{"formula": "orthorhombic LiIO3 (lithium iodate)", "sg": "Pmn21, No. 31", "xc": "DSH", "threshold energy for strong absorption (10 per micrometer) [eV]": 5.683, "reflectance at 589 nm [%]": 9.487, "RI at 589 nm": 1.890, "optical constant k at λ = 589 nm": 0.000, "RI at 193 nm": 2.539, "optical constant k at λ = 193 nm": 0.636, "experiment": "LiIO3 (P63): refractive index 1.86 (single crystal)"}
{"formula": "tetragonal KInF2Cl2", "sg": "P4/mmm, No. 123", "xc": "TM", "threshold energy for strong absorption (10 per micrometer) [eV]": 4.952, "reflectance at 589 nm [%]": 6.310, "RI at 589 nm": 1.671, "optical constant k at λ = 589 nm": 0.000, "RI at 193 nm": 1.782, "optical constant k at λ = 193 nm": 0.415}
{"formula": "hexagonal NaAuF2", "sg": "P63/mmc, No. 194", "xc": "r2SCANh", "threshold energy for strong absorption (10 per micrometer) [eV]": 3.170, "reflectance at 589 nm [%]": 13.07, "RI at 589 nm": 2.131, "optical constant k at λ = 589 nm": 0.051, "RI at 193 nm": 1.458, "optical constant k at λ = 193 nm": 0.699}
{"formula": "trigonal KAsS2", "sg": "P-3m1, No. 164", "xc": "AM05", "threshold energy for strong absorption (10 per micrometer) [eV]": 1.912, "reflectance at 589 nm [%]": 40.30, "RI at 589 nm": 4.400, "optical constant k at λ = 589 nm": 0.566, "RI at 193 nm": 0.685, "optical constant k at λ = 193 nm": 1.386}
{"formula": "Li2SrPbP2", "sg": "P-3m1", "xc": "TASK", "threshold energy for strong absorption (10 per micrometer) [eV]": 2.132, "reflectance at 589 nm [%]": 41.51, "RI at 589 nm": 4.587, "optical constant k at λ = 589 nm": 0.394, "RI at 193 nm": 1.322, "optical constant k at λ = 193 nm": 1.452}
{"formula": "tetragonal SrHgF4", "sg": "P4/mmm, No. 123", "case": "on the lattice of CaHgF4", "xc": "HSE12s", "threshold energy for strong absorption (10 per micrometer) [eV]": 6.561, "reflectance at 589 nm [%]": 4.852, "RI at 589 nm": 1.565, "optical constant k at λ = 589 nm": 0.000, "RI at 193 nm": 1.872, "optical constant k at λ = 193 nm": 0.089}
{"formula": "tetragonal KSrSb", "sg": "P4/nmm, No. 129", "case": "on the lattice of KCaSb", "xc": "MVS", "threshold energy for strong absorption (10 per micrometer) [eV]": 2.790, "reflectance at 589 nm [%]": 21.53, "RI at 589 nm": 2.730, "optical constant k at λ = 589 nm": 0.041, "RI at 193 nm": 1.040, "optical constant k at λ = 193 nm": 1.236}
{"formula": "orthorhombic Be4TeO3", "sg": "Amm2, No. 38", "xc": "mBJ", "threshold energy for strong absorption (10 per micrometer) [eV]": 4.608, "reflectance at 589 nm [%]": 15.22, "RI at 589 nm": 2.255, "optical constant k at λ = 589 nm": 0.210, "RI at 193 nm": 2.443, "optical constant k at λ = 193 nm": 1.060}
{"formula": "rhombohedral YAuO2", "sg": "R-3m, No. 166", "xc": "DD-RSH-CAM", "threshold energy for strong absorption (10 per micrometer) [eV]": 4.473, "reflectance at 589 nm [%]": 13.91, "RI at 589 nm": 2.190, "optical constant k at λ = 589 nm": 0.000, "RI at 193 nm": 1.573, "optical constant k at λ = 193 nm": 0.921}
{"formula": "Mg5HgO6", "sg": "P-6m2", "xc": "HSE06", "threshold energy for strong absorption (10 per micrometer) [eV]": 5.702, "reflectance at 589 nm [%]": 6.909, "RI at 589 nm": 1.702, "optical constant k at λ = 589 nm": 0.113, "RI at 193 nm": 1.837, "optical constant k at λ = 193 nm": 0.284}
{"formula": "hexagonal NaBC", "sg": "P63/mmc, No. 194", "xc": "LDA", "threshold energy for strong absorption (10 per micrometer) [eV]": 1.381, "reflectance at 589 nm [%]": 30.40, "RI at 589 nm": 3.023, "optical constant k at λ = 589 nm": 1.090, "RI at 193 nm": 1.761, "optical constant k at λ = 193 nm": 1.342}
{"formula": "Be2TeO", "sg": "Cmmm", "xc": "r²SCAN", "threshold energy for strong absorption (10 per micrometer) [eV]": 3.711, "reflectance at 589 nm [%]": 18.53, "RI at 589 nm": 2.508, "optical constant k at λ = 589 nm": 0.088, "RI at 193 nm": 2.528, "optical constant k at λ = 193 nm": 1.999}
{"formula": "cubic Rb2LiIrO6", "sg": "Fm-3m, No. 225", "xc": "r²SCAN", "threshold energy for strong absorption (10 per micrometer) [eV]": 1.261, "reflectance at 589 nm [%]": 54.65, "RI at 589 nm": 2.459, "optical constant k at λ = 589 nm": 3.118, "RI at 193 nm": 2.224, "optical constant k at λ = 193 nm": 0.853}
{"formula": "PbAg2Se2", "sg": "I4/mmm", "xc": "HSE06", "threshold energy for strong absorption (10 per micrometer) [eV]": 1.480, "reflectance at 589 nm [%]": 40.02, "RI at 589 nm": 4.023, "optical constant k at λ = 589 nm": 1.264, "RI at 193 nm": 1.389, "optical constant k at λ = 193 nm": 1.520}
{"formula": "Sr3Sc2O5Te", "sg": "P4/mmm", "xc": "M11-L", "threshold energy for strong absorption (10 per micrometer) [eV]": 4.130, "reflectance at 589 nm [%]": 14.42, "RI at 589 nm": 2.224, "optical constant k at λ = 589 nm": 0.000, "RI at 193 nm": 2.428, "optical constant k at λ = 193 nm": 1.686}
{"formula": "tetragonal YSbO2F2", "sg": "P-4m2, No. 115", "xc": "TM", "threshold energy for strong absorption (10 per micrometer) [eV]": 3.157, "reflectance at 589 nm [%]": 18.78, "RI at 589 nm": 2.529, "optical constant k at λ = 589 nm": 0.000, "RI at 193 nm": 2.285, "optical constant k at λ = 193 nm": 1.279}